Compound & System & Functional & Remark & Bader charge of the reacting Ru atom at the transition state [e] & Bader charge of the reacting Hf atom at the transition state [e] & Bader charge of the reacting Cl atom at the transition state [e] \\
\hline
clean Ru(0001) surface & reaction HfCp2Cl2 → Hf(C5H5)2Cl* + Cl* (HfCp2Cl2 = dichlorobis(cyclopentadienyl)hafnium) at a full inhibitor layer of acetic acid (bound by AcOH → C2H3O2* + ½ H2; 7.6 per nm²), less one molecule per cell,, 1.57 nm² cell & r2SCAN+rVV10 & an unconfirmed saddle & 0.07 & 2.15 & -0.67 \\